With r²SCAN, we obtain for an In atom (bonded to 5 O at 2.04 to 2.24 Å) in InGaZnO₄ (amorphous, low density, 4.75 g/cm³) (sample 8, generated by quenching, no defect introduced) (remark: such values missed their lab check, which had only other elements; a learned potential made the glass) a quadrupole coupling constant C_Q of ¹¹⁵In of -101 MHz and a quadrupolar asymmetry of 0.54.